DFT results

At the RPBE-D3//r2SCAN+rVV10 level, MgCp2 adsorbed on α-cristobalite SiO2(101) with 4.9 Si-CH3 per nm² (coverage 0.61 per nm², intact) (remark: not checked against measurements) shows an adsorption energy (negative if bound) of -0.49 eV. According to HSE06, a Si atom (bonded to 1 O at 1.61 Å, 1 N at 1.78 Å and 2 Si at 2.32 to 2.40 Å; 1.8 Å from the defect's centre; 0.7 Å into the Si from the interface) at an N dangling bond (backed by two Si) (charge +1; 0.2 Å into the Si from the interface) in a stack of nitrided SiO2 film on the Si(110) substrate (remark: one small model of the interface; the defect has rebonded away from its first site) has an intrinsic-atomic-orbital (IAO) charge of Si (ground state) of 0.90 e. At the PBE0-D3(BJ)//ωB97X-D3(BJ) level, the gas-phase dissociative ionization e⁻ + SiCl(OMe)2 → Si(OMe)2 + Cl⁺ + 2 e⁻ (remark: not checked against measurements) shows a thermochemical threshold energy at 0 K of 15.86 eV. According to PBEsol, a single Mo adatom on one layer of pseudomorphic W on Mo(110) (remark: the same calculation in r2SCAN+rVV10 missed its lab check on metal adatoms; the added element's arrangement is assumed) has an adsorption energy from the free atom (negative if bound) of -6.215 eV. According to r2SCAN+rVV10, C2H6 adsorbed on Si0.5Ge0.5(100), with OH on each dimer's Si and H on its Ge, on alternate sides of the row (coverage 0.82 per nm², intact) (remark: one random arrangement of the alloy) has a net Bader charge on the adsorbate of 0.00 e and a vacuum level shift on adsorption of 0.03 eV. At the PBEsol level, the band of the Si-Si stretch of SiH3 bonded to Si (mixed with the motion of the slab's own bonds; 2 modes per cell) at the reacting site after the step Si2H6(g) → SiH3* + SiH3* (at the two atoms of one dimer (bare Si and bare Si)) on (001) face of silicon (2×1 structure, rest of the surface covered with H) (simulation cell of 2.4 nm²) (remark: the product may have lower forms) shows a mean length of the stretching bonds of 2.338 Å. At the r2SCAN ΔSCF level, a Zn atom (with a share of the trapped electrons; neighbours O at 1.96, 1.99 and 2.30 Å; nearest metal Zn at 2.42 Å; 3.77 Å from the defect) at interstitial H (charge -1; as a hydroxyl; nearest metals Zn at 2.6 Å, In at 2.7 Å, In at 2.7 Å, In at 2.8 Å and Zn at 3.0 Å) in a-InGaZnO (In:Ga:Zn = 2:1:2) (remark: not checked against measurements; a learned potential made the glass; metals trap two of the electrons, and in HSE06 such forms are almost never as stable as charge +1; includes a lasting rearrangement of the glass; without the cell's charged background, about 0.2 eV higher per unit of positive charge) shows a core-level Zn 2p binding-energy shift (relative to its element's mean in the defect-free film) of 0.27 eV. At the r2SCAN ΔSCF level, an O atom (neighbours Zn at 1.98 Å (which has 5 O), Zn at 1.99 Å (4 O), Zn at 2.04 Å (4 O), In at 2.05 Å (5 O)) in amorphous InGaZnO4 with a low mass density of 5.53 g cm⁻³ (defect-free quenched configuration #8) (remark: not checked against measurements; a learned potential made the glass) shows a core-level O 1s binding-energy shift (relative to its element's mean in the defect-free film) of -0.02 eV. At the rev-vdW-DF2//r2SCAN+rVV10 level, the removal of one surface atom as Ta(g) on initially bare cubic TaN(100), after replacing 7.8 N per nm² by O (cell area 0.77 nm²) (remark: not checked against measurements; a rebuilt layer, which a real surface needn't reach; an upper bound; the starting surface has a lower form) shows a removal energy (at the easiest site found, with any ligands taken from the surface) of 12.00 eV. According to a collision-limit estimate on r2SCAN-D4//PBE0-D3(BJ), the gas-phase reaction ZnMe(NHiPr) → ZnMe + NHiPr (remark: not checked against measurements) has a log10 of an upper bound on the high-pressure rate constant in s⁻¹ (200 °C) of -15.9, a log10 of an upper bound on the high-pressure rate constant in s⁻¹ (300 °C) of -9.9 and a log10 of an upper bound on the high-pressure rate constant in s⁻¹ (400 °C) of -5.7. At the r2SCAN level, an In atom (neighbours O at 2.05, 2.11, 2.15, 2.19 and 2.20 Å; nearest metal Ga at 2.81 Å; 2.18 Å from the defect) at an O vacancy (charge +1; the missing O was bonded to 1 In and 2 Ga; nearest metals Ga at 1.7 Å, In at 2.2 Å, Ga at 2.7 Å, In at 3.4 Å and Ga at 3.4 Å) in amorphous In-Ga-Zn oxide (In:Ga:Zn = 1:4:1) (remark: a learned potential made the glass; this form is never the stable one in HSE06) shows a net s spin on the atom (in its PAW sphere) of 0.021 electrons, a net p spin on the atom (in its PAW sphere) of 0.016 electrons and a net d spin on the atom (in its PAW sphere) of 0.007 electrons. At the B2GP-PLYP-D3(BJ)//ωB97X-D3(BJ) level, gaseous TiCp⁻ (triplet, anion of: (cyclopentadienyl)titanium) (remark: the singlet is spin-contaminated, so the true gap is probably about twice this; a ground state's spin is unsure) shows an electronic energy of the singlet relative to the triplet of 0.46 eV. According to HSE06, C on Si's site in beta-Si3N4 in P63/m (charge +1, spin 1/2, about Cs symmetry, nucleus: N with 2 Si at 1.72 to 1.73 Å, with the most spin) has a net p spin on the atom (in its PAW sphere) of 0.512 electrons. According to optB88-vdW//rev-vdW-DF2, SiHF3 adsorbate on TaSi2(10-12), Si-terminated (remark: the same calculation in rev-vdW-DF2 missed its lab check on binding energies; some starts fell apart, so it may be short-lived) has a harmonic free energy of adsorption at 10 Pa (200 °C) of 0.79 eV, a harmonic free energy of adsorption at 10 Pa (300 °C) of 1.00 eV and a harmonic free energy of adsorption at 10 Pa (400 °C) of 1.21 eV. At the r2SCAN level, a Zn atom (bonded to 5 O; 3.91 Å from the defect) at an O vacancy holding one H (charge -1; as H on metal; the missing O was bonded to 2 Ga and 2 Zn; nearest metals Ga at 1.3 Å, Zn at 1.8 Å, Zn at 2.0 Å, Zn at 3.1 Å and Ga at 3.6 Å) in amorphous In-Ga-Zn oxide (In:Ga:Zn = 1:3:6) (remark: not checked against measurements; a learned potential made the glass; metals trap two of the electrons, and in HSE06 such forms are almost never as stable as charge +1; includes a lasting rearrangement of the glass; without the cell's charged background, about 0.2 eV higher per unit of positive charge; with the core hole its sign may differ) shows an initial-state Zn 1s binding-energy shift (relative to its element's mean in the defect-free film) of -0.13 eV and an initial-state Zn 1s binding-energy shift (relative to the same atom without the defect) of -0.08 eV. According to r2SCAN with semicore states, an O atom (bonded to 4 In at 2.11 to 2.47 Å) in amorphous indium-gallium oxide (1:1 In:Ga) (defect-free quenched configuration #1) (remark: such values missed their lab check; a learned potential made the glass) has a quadrupole coupling C_Q of ¹⁷O of -1.32 MHz.